DFT results

crystal & symmetry & system & theory & remark & result \\
\hline
isolated Zn atom adsorbed at the B-type ledge of Ti(0001) (triangular microfacet geometry) & - & - & DFT (PBEsol) & the same calculation in r2SCAN+rVV10 missed its lab check on barriers & hopping barrier on the upper terrace 0.128 eV; hopping barrier along the step's foot 0.214 eV; barrier for descending the step by exchange, from its upper edge 0.300 eV; Ehrlich-Schwoebel barrier by exchange (descent saddle less terrace saddle) 0.210 eV \\
diffusion of the interstitial H along the Σ11 (113)[1-10] symmetric tilt grain boundary in fluorite NiSi2 & - & - & DFT (r2SCAN) & not checked against measurements & migration barrier (along [1-10]) 0.51 eV; migration barrier (along [33-2]) 0.92 eV; migration barrier in the easiest direction minus the bulk's 0.23 eV; migration barrier in the easiest direction minus the bulk's, plus the segregation energy -0.98 eV \\
amorphous In-Ga-Zn oxide (In:Ga:Zn = 1:3:2) & - & Ga atom (neighbours O at 1.81, 1.83, 1.91 and 1.95 Å; nearest metal Zn at 2.96 Å; 3.86 Å from the defect) at interstitial H (charge +1; as a hydroxyl; nearest metals Ga at 2.3 Å, Ga at 2.4 Å, Zn at 2.5 Å, Zn at 2.9 Å and Ga at 3.1 Å) & LAK on r²SCAN geometries & such values missed their lab check; a learned potential made the glass; includes a lasting rearrangement of the glass; the sign means little, as η is near 1 & quadrupole coupling C_Q of ⁷¹Ga -21.0 MHz; field-gradient asymmetry η 0.95 \\
wurtzite GaN & - & Be_Ga-P_N pair, charge 0, spin 1/2, about Cs symmetry, nucleus: Ga with 3 N at 1.92 to 1.94 Å and 1 P at 2.24 Å, 2.24 Å from the atom with the most spin, mean of 2 alike & r²SCAN on HSE06 geometries & the isotropic part lacks core polarization; in a test radical the isotropic part was over 25% off the all-electron value & isotropic ⁶⁹Ga hyperfine coupling a -44.4 MHz; axial ⁶⁹Ga hyperfine coupling b (A∥ = a + 2b) 3.63 MHz \\
reaction Ru(Me-amd)2(CO)2* → Ru(CH3NC(CH3)NCH2)(Me-amd)(CO)2* + H* on Ru(10-15) precovered with 1.8 Me-amd per nm² & - & 1.69 nm² cell, Me-amd: N,N'-dimethylacetamidinate & rev-vdW-DF2 & this method missed its lab check on clean surfaces' barriers; it binds differently on the clean surface & energy of the transition state less that on the clean surface, both relative to the gas 1.62 eV \\
V_O complex with 2 N replacing 2 neighboring O, near the a-HfO2/a-InGa3Zn2O8 interface & - & 0.7 Å into the amorphous InGa3Zn2O8 from interface 1 & DFT (r2SCAN) & one site in one model; a nearby site is lower; a lower state of another sort isn't counted; a lower structure may be missing; involves a charge at which two N have bonded as N2 or its anion; the defect moves or rebonds away from this site; includes a wider rearrangement of the stack; not checked against measurements & passivation reaction energy (negative if exothermic) exchanging atoms with N2 molecules and O2 molecules (Fermi level at mid-gap of amorphous InGa3Zn2O8) 4.30 eV \\
decomposition of surface-bound SiH4 to surface-bound SiH3 and H on Si-terminated PtSi(011) (b < a < c) bearing an Pt precoverage of 17.7 per nm² & - & 1.58 nm² cell & r²SCAN+rVV10//rev-vdW-DF2 & the same calculation in rev-vdW-DF2 missed its lab check on clean surfaces' barriers; an adsorbed state may be short-lived; it may split as it lands; the saddle has no imaginary mode on a rigid slab & activation barrier from the adsorbed reactant 0.05 eV \\
interstitial H in amorphous In-Ga-Zn oxide (In:Ga:Zn = 2:2:1) & - & 168-atom sample no. 6 & HSE06 + transition-state theory with r²SCAN prefactors & a learned potential made the glass; the activation energy is too high, to judge by measurements; corrected for the glass's own relaxation & log10 of the defect's diffusivity in cm²/s (charge +1, at 100 °C) -16.6; log10 of the defect's diffusivity in cm²/s (charge +1, at 200 °C) -13.4; log10 of the defect's diffusivity in cm²/s (charge +1, at 300 °C) -11.4; log10 of the defect's diffusivity in cm²/s (charge +1, at 400 °C) -10.0 \\
a single Hf adatom at a close-packed step of Ir(100) & - & - & transition-state theory on r²SCAN+rVV10 & this method missed its lab check on barriers & rate per path of descending the step by a hop (25 °C) 1.5e-22 s⁻¹; rate per path of descending the step by a hop (100 °C) 1.1e-15 s⁻¹; rate per path of descending the step by a hop (250 °C) 7.2e-08 s⁻¹; rate per path of descending the step by a hop (400 °C) 0.0016 s⁻¹ \\
wurtzite ZnO & P63mc & Sb on Zn's site, net spin 0 μB at charge +3 and 1 μB at charge +2, in a metastable form at charge +3 & HISS & one charge is never the lowest (negative U); such barriers missed their lab check, and real ones can be far lower & classical capture barrier from the configuration-coordinate curves (hole capture at charge +2) 0.13 eV \\
water-induced Si–O bond scission in aqueous Si(OSiH3)2(OH)-OH (a molecular model of SiO2) & - & 3 further explicit waters, in pure water, associative path & r²SCAN-D4/SMD//B3LYP-D4 & this method missed its lab check & Gibbs energy of the reactant complex relative to the separated reactants (25 °C) 6.0 kJ/mol; Gibbs energy of the first transition state relative to the separated reactants (Si-O forms, 25 °C) 52.1 kJ/mol; Gibbs energy of the first intermediate relative to the separated reactants (adduct, 25 °C) 44.1 kJ/mol; Gibbs energy of the second intermediate relative to the separated reactants (adduct, 25 °C) 77.5 kJ/mol; Gibbs energy of the third intermediate relative to the separated reactants (adduct, 25 °C) 46.3 kJ/mol; Gibbs energy of the product complex relative to the separated reactants (25 °C) 5.2 kJ/mol \\
hydroxylated α-Al2O3(0001) with 15.3 bridging OH per nm² & - & reaction O-H* + O-Zr(NEtMe)3* → (O)2Zr(NEtMe)2* + HNEtMe (later ligand exchange; following O-H* + Zr(NEtMe)4 → O-Zr(NEtMe)3* + HNEtMe; the grafted Zr is bonded to one O and two OH of the surface), 1.37 nm² cell & rev-vdW-DF2//r²SCAN+rVV10 & not checked against measurements & reaction energy (to the separated products) 0.64 eV; reaction energy (to the separated products, at the best site found) 0.13 eV; reaction energy (to the adsorbed products, before desorption) -0.30 eV; desorption energy of the gaseous product 0.93 eV \\
Pb-doped anatase TiO2 with 1 Pb on the Ti sublattice and 2 H at interstitial sites per 16 f.u. & - & lowest arrangement found, stress-free, space group C2 & r²SCAN+rVV10 & not checked against measurements & effective coordination number of Pb 6; largest displacement of Pb from its ideal site 0.05 Å; largest displacement of O from its ideal site 0.90 Å; mean bond length of H 0.970 Å; shortest bond of H 0.970 Å; effective coordination number of H 1 \\
ordered Hf0.5Zr0.5O2 & Pc & Al_Zr-F_O pair, polar orthorhombic phase, Hf and Zr in alternate (001) planes, charge -1, spin 1/2, on the O site with 1 Hf and 2 Zr at a mean 2.11 Å, about C1 symmetry, nucleus: Zr with 6 O at 2.08 to 2.44 Å and 1 F at 2.47 Å, with the most spin & DD-PBE0 on HSE06 geometries & hardly checked against measurements for such a metal; the orbital term is left out, and may be large; the isotropic part lacks core polarization & axial ⁹¹Zr hyperfine coupling b (A∥ = a + 2b) -13.1 MHz \\
amorphous indium-zinc oxide (2:1 In:Zn) & - & In atom (with a share of the trapped electrons; neighbours O at 2.08, 2.10, 2.17 and 2.27 Å; nearest metal In at 2.77 Å; 3.09 Å from the defect) at interstitial H (charge -1; as a hydroxyl; nearest metals Zn at 2.4 Å, Zn at 2.5 Å, In at 2.7 Å, In at 2.8 Å and In at 3.0 Å) & r²SCAN ΔSCF & not checked against measurements; a learned potential made the glass; metals trap two of the electrons, and in HSE06 such forms are almost never as stable as charge +1; includes a lasting rearrangement of the glass; without the cell's charged background, about 0.2 eV higher per unit of positive charge & core-level In 3d binding-energy shift (relative to its element's mean in the defect-free film) -0.34 eV \\
the aqueous equilibrium [Zn(C2H4NO2)2(H2O)2] + C2H4NO2⁻ ⇌ [Zn(C2H4NO2)3]⁻ + 2 H2O & - & ligand, in any protonation state: glycinate & r²SCAN-D4/SMD//B3LYP-D4 with 12 explicit outer waters & the same calculation in ωB97M-V/SMD missed its lab check; the method's mean absolute error on like measurements is 2.9 log units & log10 of the binding constant at 25 °C 3.1 \\
reaction Ni(CH2CHCH2)(Cp)* → Ni(CH2CHCH2)* + (Cp)* on Ni/Si-terminated NiSi(111) precovered with 5.2 Cl per nm² & - & 1.16 nm² cell & harmonic transition-state theory on rev-vdW-DF2 & this method missed its lab check on clean surfaces' barriers; the saddle has no imaginary mode on a rigid slab; the layer rearranges into a higher form than its reference, and a lower one may exist; the search may have missed a lower arrangement of the layer; DFT didn't follow the whole path; may be too fast, as any rise to the separated fragments isn't counted & log10 of the forward rate constant in s⁻¹ (200 °C) 4.3; log10 of the forward rate constant in s⁻¹ (300 °C) 5.4; log10 of the forward rate constant in s⁻¹ (400 °C) 6.2; log10 of the reaction probability per collision from the gas (300 °C, if the layer doesn't block it) -6.0 \\
the reaction Mo(CH2CHCH2)Cp(CO)2* + O* → Mo(CH2CHCH2)Cp(CO)* + CO2* on Mo(111) & - & - & r²SCAN+rVV10//rev-vdW-DF2 & this method puts whole depositions too far uphill; an adsorbate's ring lies on the surface, and has nearly left its metal & reaction energy (each species adsorbed separately) 0.05 eV \\
Sn diffusion in bulk fcc Rh & - & - & DFT (PBEsol) & the same calculation in r2SCAN missed its lab check & activation energy including any defect formation 3.75 eV \\
organosilicate glass (SiCOH) with 25% of the bridging O atoms replaced by CH2 (Si32C16O48H32 supercell) & - & reaction Si-C + H2S → Si-SH + H-C of one molecule with one Si-C bond, at one 1.9 Å bond picked for a low product, with the attacked Si bonded to 1 O and 3 C, and the leaving C to 2 H and 2 Si at angles of 108°, 109° and 117° to the bond, before the molecule comes & r²SCAN+rVV10 & the glass is a bond-switching model & Bader charge of the attacked Si 2.91 e; Bader charge of the leaving C -1.39 e \\
Si0.5Ge0.5(100)-(2×1) with the dangling bond of every dimer atom saturated by one Cl & - & O atom (in O3Ru; bonded to Ru) of reacted RuO4 (split into O2Ru (on Ge and Si), O (on Ge and Si) and O (on Si)), coverage 0.82 per nm² & r²SCAN ΔSCF on r²SCAN+rVV10 geometries & its lab check passed, but had no case like this; one random arrangement of the alloy; other products may be lower; less sure, as electrons probably drifted into a level that the hole pulls down & core-level O 1s binding energy (from the vacuum level of the adsorbate-free surface, calibrated to one measured line) 536.11 eV \\
Ge & Fd-3m & interstitial Ti at the perfect screw dislocation, Burgers vector 1/2⟨110⟩, line along ⟨110⟩, core structure: glide set, reconstructed with a double period, one defect per 16.1 Å of line & DFT (r2SCAN) & not checked against measurements & transition level above the bulk valence band (0/-1, at the core) 0.09 eV \\
clean strained Si(001)-(2×1), ε∥ = −3.0% & - & reaction Bi (adatom) + Si (top layer) → Bi (top layer) + Si (adatom) (an adatom's exchange into the top layer), 2.22 nm² cell & r²SCAN+rVV10 & not checked against measurements & reaction energy 0.05 eV; reaction energy (to the product, at the best site found) -0.13 eV \\
Co & P63/mmc & in shear on (11-20) along [0001], other stresses relaxed & DFT (PBEsol) & - & strain normal to the plane (at 1.4% shear strain) 0.0 %; strain normal to the plane (at 3.5% shear strain) -0.1 %; strain normal to the plane (at 7% shear strain) -0.2 %; strain normal to the plane (at 10.5% shear strain) -0.6 % \\
m-ZrO2 & - & Sn_Zr center, net spin 0 μB at charge 0 and 1 μB at charge -1 & DD-r²SCAN & one charge is never the lowest (negative U); the host also self-traps holes; such values missed their lab check & vertical emission energy if radiative (hole capture at charge -1) 3.78 eV \\
amorphous gallium-zinc oxide (1:2 Ga:Zn) & - & O atom (of a hydroxyl; neighbours Ga at 1.91 Å (which has 4 O), Zn at 1.96 Å (3 O), Zn at 2.18 Å (5 O); H at 1.008 Å; 1.01 Å from the defect) at an O vacancy holding two H (charge +2; as one H on metal and a hydroxyl; the missing O was bonded to 1 Ga and 3 Zn; nearest metals Zn at 1.7 Å, Zn at 2.0 Å, Zn at 2.9 Å, Ga at 3.0 Å and Zn at 3.1 Å) & LAK on r²SCAN geometries & such values missed their lab check; a learned potential made the glass; includes a lasting rearrangement of the glass & quadrupole coupling C_Q of ¹⁷O 4.45 MHz; field-gradient asymmetry η 0.79 \\
rutile TiO2 & - & Hg_Ti center, charge -1, spin 1/2, about Ci symmetry, nucleus: Ti with 6 O at 1.83 to 2.00 Å, 3.0 Å from the atom with the most spin, mean of 2 alike & r²SCAN on HSE06 geometries & this charge is never the stable one & quadrupole coupling eQVzz/h of ⁴⁷Ti 29.1 MHz; net spin on the atom (in its Voronoi cell) -0.009 electrons \\
gaseous AuBr3 & - & name: gold tribromide & r²SCAN-D4//ωB97X-D3(BJ) & - & adiabatic electron affinity 4.25 eV \\
a regular In-O bond near the interface of Al2O3 on cation-terminated In0.5Ga0.5As(001) & - & 0.5 Å into the amorphous Al2O3 from interface 1, the upper cation-terminated (001) face of In0.5Ga0.5As against Al2O3, total charge 0, reaction: In-O + H2O → In-OH + H-O & r²SCAN+rVV10 + transition-state theory with a kT/h prefactor & one path at one site in one model; not checked against measurements & log10 of the zero-point-corrected forward rate per second (at 125 °C) 7.0; log10 of the zero-point-corrected forward rate per second (at 400 °C) 9.7 \\
the transition state for diffusion of O into the Mo/Si-terminated tetragonal MoSi2(110) surface & - & 1.9 O atoms/nm², between its most stable site on the surface and that up to 2.15 Å deep & rev-vdW-DF2 & - & vibrational frequency of O in the fixed host (lower of two modes across the path) 233 cm⁻¹; vibrational frequency of O in the fixed host (higher of two modes across the path) 482 cm⁻¹ \\
4H-SiC(0001) with one OH on each top Si atom & - & reaction O-H* + SiH3(NiPr2) → O-SiH3* + HNiPr2 (first ligand exchange), 0.98 nm² cell & transition-state theory on r²SCAN+rVV10 & this method missed its lab check on barriers; a higher saddle may lie on the way; a lower path may exist; on the hexagonally stacked one of this polytype's two terraces & log10 of the rate constant of crossing the barrier in s⁻¹ (from the adsorbed state, 100 °C) 5.1; log10 of the rate constant of crossing the barrier in s⁻¹ (from the adsorbed state, 200 °C) 6.6; log10 of the rate constant of crossing the barrier in s⁻¹ (from the adsorbed state, 300 °C) 7.6; log10 of the rate constant of crossing the barrier in s⁻¹ (from the adsorbed state, 400 °C) 8.3 \\
α-cristobalite SiO2(101) with 4.9 Q3 silanols (single Si-OH) per nm² & - & reaction O-ZnMe* + O3 → O-Zn(OOOMe)* (oxidant's insertion; following O-H* + ZnMe2 → O-ZnMe* + CH4; the grafted Zn is bonded to one O of the surface), 1.63 nm² cell & HSE06-D3(BJ)//r²SCAN+rVV10 & not checked against measurements & reaction energy (from the separated reactants to the product) -2.67 eV \\